Crystal	System	Method	Change in charged-state formation energy at EF = VBM, q = +1, hydrostatic ΔV/V = -1.5% [meV]	Change in charged-state formation energy at EF = VBM, q = +1, hydrostatic ΔV/V = +1.5% [meV]	Strain-induced shift in formation energy under -2% in-plane biaxial strain on (001), q = +1, EF = E_VBM [meV]	Strain-induced shift in formation energy under +2% in-plane biaxial strain on (001), q = +1, EF = E_VBM [meV]	Change in defect formation energy at -1% strain under uniaxial stress along [110], charge state +1, Fermi level at the VBM [meV]	Change in defect formation energy at +1% strain under uniaxial stress along [110], charge state +1, Fermi level at the VBM [meV]
germanium-I	Sb at a substitutional site, energetically preferred configuration in each charge state	hybrid DFT (HSE06)	85	-82	248	36	104	8